DFT results

tetragonal CrBO4 (space group #82); HSE06; maximum local spin moment: 1.010 μB
cubic HfTaAl4 (space group #216), Zr_Hf, 1 out of 4; revTPSS; electronic density of states near the Fermi level (within about 0.4 eV): 0.460 states/eV per atom
zircon GdVO4; B3LYP; calculated largest E_g near the Fermi energy: 4.761 eV; calculated energy separation between the highest filled and lowest empty states: 4.761 eV; maximum local spin moment: 6.942 μB
cubic ScFe4Ga (space group #216); HSE06; electronic density of states near the Fermi level (within about 0.4 eV): 0.372 states/eV per atom; spin polarization ratio near the Fermi energy: -15.89 %; maximum local spin moment: 2.982 μB
tetragonal MnPtNi2 (space group #119), Cu_Mn, 1 out of 8; PBEsol; cell parameter a: 3.623 Å; lattice parameter c: 7.296 Å; mean distance between the dopant and its 12 nearest neighbours: 2.572 Å; atomic volume change ΔΩ/Ω_0: -0.146 %
orthorhombic Pt6Cu5Sb(001) surface (space group #71), film thickness 17.8 Å; PBEsol; electronic density of states near the Fermi level (within about 0.2 eV): 0.474 states/eV per atom
PuTe2 (space group P4/nmm), (001) surface, 8.7 Å film; PBEsol; magnetic moment: 1.69 μ_B/atom
delafossite PdCoO2 (space group R-3m), Na substituting for Co, 1 in 7; PBEsol+DMFT; maximum long-time d-shell magnetic moment in the paramagnetic phase: 0.391 μB; largest instantaneous d-electron local moment: 1.278 μB
tetragonal Rh3Ni4 (space group #139); r2SCAN+rVV10; electronic density of states near the Fermi level (within about 0.2 eV): 1.008 states/eV per atom; spin polarization ratio near the Fermi energy: -43.59 %; maximum local spin moment: 0.940 μB
orthorhombic Mg2AgGa8 (space group #65); r2SCAN+D3(BJ); electronic density of states near the Fermi level (within about 0.4 eV): 0.330 states/eV per atom
rhombohedral Hf3ZrS8 (space group #166); rev-vdW-DF2; volume per atom: 22.7 Å3/atom
tetragonal YPd6Sb (space group #123); PBEsol; electronic density of states near the Fermi level (within about 0.4 eV): 0.431 states/eV per atom
triclinic Sc6Ge2PS3 (space group #2), O_S (site 1 of 2), 1 out of 9; LDA (remark: doubtful: it includes the strain energy of another functional's geometry); substitution energy: -0.94 eV
monoclinic TeAsI (space group #11), sheet, 1L nanosheet; LDA; valence band maximum below the vacuum level: 5.49 eV
hexagonal La2AsSb (space group #194), neutral Va_La, 32-atom cell, chemical potentials of the pure elements; rev-vdW-DF2 (remark: doubtful: it includes the strain energy of another functional's geometry); ΔE_f: 5.56 eV
Bi2Te3 (space group R3m), sheet, 3 layers; LDA (remark: doubtful); electron affinity (EA): 4.79 eV; vs lab value: Bi2Te3 (R-3m): electron affinity 5.2 eV
hexagonal Sc2TeSe(11-20) surface (space group #187), film thickness 3.9 Å; HSE06; electronic density of states near the Fermi level (within about 0.2 eV): 0.619 states/eV per atom
rhombohedral KTlCl2(11-20) surface (space group #160), film thickness 10.8 Å; LDA (remark: doubtful: it includes the strain energy of another functional's geometry); surface energy: 0.22 J m⁻²
tetragonal Fe4CoPdNi2(100) surface (space group #107), film thickness 7.2 Å; PBEsol; magnetic moment: 1.80 μ_B/atom
PtPd2Ag6 (space group C2/m), (100) surface, 16.9 Å film; vdW-DF3-opt2 (remark: doubtful: it includes the strain energy of another functional's geometry); surface energy: 1.46 J m⁻²
trigonal Hf3ZrC2S2 (space group #156); r²SCAN; cell parameter a: 3.386 Å; lattice parameter c: 12.05 Å
ScAuZn (space group P-62m); PBEsol; E_f: -0.65 eV per atom
monoclinic Hg3Zn2Te5 (space group #5); r2SCAN+D3(BJ); average electron effective mass: 0.03 mₑ
trigonal VSnS2Se2 (space group #164), Cr_V, 1 out of 4; r2SCAN+rVV10; electronic density of states near the Fermi level (within about 0.4 eV): 0.303 states/eV per atom; spin polarization ratio near the Fermi energy: 71.86 %; net spin magnetic moment per cell: 5.305 μB; maximum local spin moment: 2.906 μB